First-principles data

CrPb (P63/mmc), on the lattice of CrSb by r²SCAN -> electronic DOS in a window of about ±0.2 eV centered on the Fermi energy 0.762 states/eV per atom, mean carrier speed at the Fermi energy 4.621 10⁵ m/s, DOS spin polarization near E_F -29.35 %, largest local magnetic moment (spin contribution) 3.355 Bohr magnetons
TaNi2 intermetallic (I4/mmm) by MACE-MPA-0 (machine-learned potential) -> frequency of the lowest Γ-point optical mode (negative values denote imaginary frequencies) 141.1 1/cm
MoTe2, sheet, +1.5% biaxial strain in its plane by PW91 -> electron affinity (EA) 4.07 eV
Hf5ZrCN5 (Cm) by r2SCAN+rVV10 (remark: doubtful: it includes the strain energy of another functional's geometry) -> enthalpy of formation -1.95 eV atom⁻¹
molybdenum vanadium sulfide Mo3VS8 (Pmm2) by GFN1-xTB (tight binding) (remark: doubtful: it relaxed to a cell whose proportions differ from the given one's by over 8%; without LO-TO splitting) -> highest phonon wavenumber at q = 0 (without LO–TO splitting) 409 1/cm
Li6In5Sn intermetallic (P3m1) by PBE -> atomic volume 21.2 A^3/atom
hafnium titanium oxide HfTiO4 (Pmc2_1), +0.75% biaxial strain in the (100) plane by PBEsol -> harmonic mean of the directional hole effective masses 3.535 m_e, strain energy E_s 0.865 meV atom⁻¹, mean biaxial stress (tension positive) 1.093 GPa
AsAlO3 (R3m), at 3 GPa by PBEsol+D3(BJ) -> harmonic mean of the directional hole effective masses 1.323 m_e
strontium zirconium vanadium sulfide Sr2ZrVS6 (P-3m1) by PBE -> ρ_calc 3.674 g/cm^3, mean nearest-neighbour (NN) spacing 2.562 angstrom, a-axis length 6.697 angstrom, c 5.931 angstrom, average of the 6 shortest interatomic distances from the V site 2.402 angstrom
B3NPAs (P3m1) by PBEsol -> enthalpy of formation -0.08 eV atom⁻¹
SnGeSeTe (R3m), +0.5% biaxial strain in the (11-20) plane by PBE -> calculated bandgap energy 0.38 eV
magnesium cadmium tungsten telluride Mg2CdWTe6 (Pmmn) by PBE -> electronic DOS in a window of about ±0.4 eV centered on the Fermi energy 0.507 states/eV per atom
InAl5N5Sb (P3m1) by r2SCAN+rVV10 (remark: doubtful: it includes the strain energy of another functional's geometry) -> enthalpy of formation -1.07 eV atom⁻¹
zinc-blende ZnS (F-43m), +0.5% uniaxial strain along [110] by PBE -> ρ_calc 4.001 g/cm^3, mean nearest-neighbour (NN) spacing 2.358 angstrom, shortest S nearest-neighbour distance 2.358 angstrom, largest S–ligand distance in the first coordination shell 2.361 angstrom, average Poisson strain -0.145 % [experiment: unstrained ZnS (F-43m): density = 4080 kg/m³ (polycrystal, standard CVD)]
LiLaHfTiO6 (F-43m) by r²SCAN -> atomic volume 12.5 A^3/atom
fcc Pt by r²SCAN -> electronic DOS in a window of about ±0.2 eV centered on the Fermi energy 1.801 states/eV per atom, mean carrier speed at the Fermi energy 4.272 10⁵ m/s
B2 CoAl, at 6 GPa by MS2 -> electronic DOS in a window of about ±0.2 eV centered on the Fermi energy 0.300 states/eV per atom, mean carrier speed at the Fermi energy 2.819 10⁵ m/s
fluorite-type SrF2, -1.6% biaxial strain in the (110) plane by PBEsol -> harmonic mean of the directional hole effective masses 2.056 m_e, strain energy E_s 3.821 meV atom⁻¹, mean biaxial stress (tension positive) -2.133 GPa
CdB4Ge (Pmmm) by MACE-MPA-0 (machine-learned potential) (remark: doubtful: it relaxed to a cell whose proportions differ from the given one's by over 8%) -> enthalpy of formation 0.54 eV atom⁻¹
AgFeAsCl (R3m) by PBEsol (remark: not the ground state) -> magnetic moment per atom 0.26 Bohr magnetons per atom
Sc2ZrN2S2 (P-6m2) by PBE -> atomic volume 17.1 A^3/atom
lutetium gallium oxide LuGaO3 (P6_3cm) by SevenNet-l3i5 (machine-learned potential) -> elastic constant C44 104.1 GPa, Poisson's ratio from the Hill-averaged bulk and shear moduli 0.300, longitudinal wave speed c_L in a polycrystal 5.843 km/s, isotropic aggregate V_S 3.125 km/s, Θ_D (elastic) 453.3 K
Ti3Cr3Al2C4 (P3m1) by PET-OMat-S (machine-learned potential) -> Hill shear modulus 107.9 GPa, VRH Young's modulus 265.9 GPa, elastic constant C11 315.5 GPa, elastic constant C12 90.89 GPa, elastic constant C13 101.1 GPa, elastic constant C33 275.4 GPa
gold aluminum sulfide AuAlS2 (P4/mmm), +1% biaxial strain in the (010) plane by rev-vdW-DF2 -> calculated bandgap energy 0.00 eV